MgNi₂Si₂ (I4/mmm) was studied in r2SCAN, where its mean atomic volume equals 13.8 Å³ per atom. Within r2SCAN, ThAg₂As₂ (P3̄m1) is found to have a heat of formation of -0.71 eV per atom. InCl₃ (P6₃/mmc) was studied in HSE06+D3, where its mean atomic volume equals 29.2 Å³ per atom. LuSe₃ (P4/nmm) was studied in r2SCAN+rVV10, where its mean atomic volume equals 22.8 Å³ per atom. Sn2P2Se6 (P21/c) was studied in r2SCAN+rVV10, where its net magnetic moment μ equals 0.00 μB per atom. Within r2SCAN+D4 with independent particles and HSE06's gap, ScTeCl (Pmmn) is found to have a spread in the absorption edge across light polarizations of 0.79 eV. Within r2SCAN, V₃Co₃Ni₁₇P₆ (R3m) is found to have a heat of formation of -0.38 eV per atom. Within r2SCAN+rVV10, KGeP (P6₃mc) is found to have a heat of formation of -0.39 eV per atom. Within rev-vdW-DF2, NbO2(OCN) (Cm) is found to have a net magnetic moment μ of 0.00 μB per atom. Within r2SCAN, CsBr₃ (R3̄m) is found to have a clamped-ion dielectric permittivity ε(∞) of 3.52, a lowest zone-center optical phonon frequency of 51 cm-1 and a highest Γ-point phonon frequency including LO–TO splitting of 232 cm-1. Experiment gives BeO (P63mc) a density of 3.025 g/cm³ (given as specific gravity) and a cohesive energy of 1183.1 kJ/mol (298.15 K, enthalpy of atomisation at 298 K). Within r2SCAN, BeO (Pnnm) is found to have a density ρ of 3.00 g cm⁻³, a decomposition energy ΔEd (compound minus competing phases) of 12 meV/atom and an atomisation energy per atom of 6.29 eV per atom. Li₄TaB₄ (P3̄m1) was studied in r2SCAN, where its heat of formation equals -0.40 eV per atom. KGa₂I₃Br₄ (P1) was studied in r2SCAN+rVV10, where its heat of formation equals -1.01 eV per atom. Within r2SCAN+rVV10, TlSH (P2₁/m) is found to have a density ρ of 6.39 g cm⁻³, a decomposition energy ΔEd (compound minus competing phases) of 10 meV/atom and an atomisation energy per atom of 2.88 eV per atom. Al₂O₂(O₂) (C2/m) was studied in HSE06, where its net magnetic moment μ equals 0.00 μB per atom. Na₃MoO₄Cl (P4̄3m) was studied in r2SCAN, where its clamped-ion dielectric permittivity ε(∞) equals 2.57, its min. optical phonon freq. equals -15 cm-1 and its highest Γ-point phonon frequency including LO–TO splitting equals 912 cm-1. Within PBEsol, for the best-conducting or the mean polarisation, Li2MgCd2Ga (Pmma) (wavelength: 250, thickness: 10) is found to have an Epl of the lowest plasmon mode (best-conducting or average polarization) of 10.10 eV. Within r2SCAN+rVV10, Rb₂HgTe₂ (C2/m) is found to have a mean atomic volume of 44.9 Å³ per atom. Within PBEsol, La2I (P-3m1) is found to have a density ρ of 6.40 g cm⁻³ and a N(EF) of 1.31 per eV per atom. In₃Sn₄P₃S₄ (R3m) was studied in r2SCAN+rVV10, where its net magnetic moment μ equals 0.00 μB per atom. Within r2SCAN+rVV10, CsSiI₃ (R3m) is found to have a computed EP at the smallest direct gap of 3.00 eV. Within HSE06, CaTiF₆ (R3̄) is found to have a computed direct gap Eg^dir of 7.15 eV. LiZnPO₄ (R3) was studied in r2SCAN+rVV10, where its net magnetic moment μ equals 0.00 μB per atom. Within PBEsol, CaCu₃Zn₂ (P6/mmm) (wavelength: 800, thickness: 10) is found to have a smallest principal value of ħω_p of 5.92 eV, an intermediate-to-maximum principal plasma frequency ratio of 0.69, an optical reflectivity at a wavelength of 800 nm of 85 %, a plasmonic figure of merit −ε′/ε″ at 800 nm of 2.43, a color coordinate L* of 87 and an a* of 4.